Crystal & Symmetry & Case & Theory & μ(Ir) at the transition state [μ_B] & Relaxation volume ΔV$_{rel}$ at the transition state [Å³] & Shortest Ir-Ti interatomic distance at the saddle point [Å] \\
\hline
Ti (titanium) & No. 194 & diffusion of interstitial Ir & r²SCAN & 0 & 18.0 & 2.30 \\